DFT results

bare Mo(110) versus AlN(0001), with NH$_2$ on three in four of the top Al atoms and NH$_3$ on the rest, initial uptake of MoO2Br2 with no inhibitor, gas-phase precursor at a pressure of 10 Pa by transition-state theory on r2SCAN+rVV10 (no better than guessing on published processes) (remark: this method missed its lab check on sticking probabilities; first steps on ideal surfaces, not a film's selectivity; this approach missed its lab check on selectivity; uptake on Mo(110) may be too high) -> log10 of the ratio of the uptake rate on Mo(110) to that on AlN at 250 °C 3.7, log10 of the ratio of the uptake rate on Mo(110) to that on AlN at 400 °C 3.7, log10 of the ratio of the uptake rate on Mo(110) to that on AlN at 550 °C 3.8